- AlP0.5As0.5/In0.0625Ga0.9375As0.1875P0.8125 heterostructure (substrate: AlP0.5As0.5(001)): HSE06 with spin–orbit coupling conduction band step from AlP0.5As0.5 to In0.0625Ga0.9375As0.1875P0.8125 0.365 eV, valence band step from In0.0625Ga0.9375As0.1875P0.8125 to AlP0.5As0.5 -0.469 eV, calculated energy gap of AlP0.5As0.5 2.06 eV, calculated energy gap of In₀.₀₆₂₅Ga₀.₉₃₇₅As₀.₁₈₇₅P₀.₈₁₂₅ 1.96 eV